DFT results

Calculations on P41212 TeO2(110) on F-43m ZnS(111)A with r²SCAN+rVV10 yield an interfacial work of separation of 1.01 J m-2 and a minimum interfacial distance of 1.88 Å.

Calculations on a LaRh(010) [Cmcm]/BN(0001) [P6$_{3}$/mmc] junction with r²SCAN+rVV10 (remark: this method failed a lab check: work of separation) yield an interfacial work of separation of 0.40 J m-2.

Calculations on a Zn(0001) [P6$_{3}$/mmc]/Cr$_{2}$AlC(0001) [P6$_{3}$/mmc] junction with r²SCAN+rVV10 yield an interfacial work of separation of 3.71 J m-2, a minimum interfacial distance of 2.45 Å and a work function of Zn minus that of Cr$_{2}$AlC of -0.27 eV.

With r²SCAN+rVV10, we obtain for a LaS(100) [Fm$\bar{3}$m]/CoSi(100) [P2$_{1}$3] junction an interfacial work of separation of 1.91 J m-2, a minimum interfacial distance of 2.50 Å and a work function of LaS minus that of CoSi of -2.58 eV.